Calculations on Rh2TiZn (Fm-3m, No. 225) with GGA-PBE yield a theoretical electronic band gap of 0.00 eV.

With r²SCAN, we obtain for HfN2W (Cm, No. 8) (remark: doubtful: it includes the strain energy of another functional's geometry) an energy difference ΔE with respect to the C2/m ordered configuration of 3.321 meV per atom.

With GGA-PBEsol, we obtain for CoRu (P3m1, No. 156) a N(E) within ~0.2 eV of E_F of 1.086 states/eV per atom, a spin polarisation near the Fermi level of -1.00 % and a maximum atom-resolved spin moment of 1.433 Bohr magnetons.

Calculations on Ba2O6SbV (P4/mmm, No. 123) (spins ferromagnetic) with GGA-PBE yield a theoretical electronic band gap of 0.00 eV.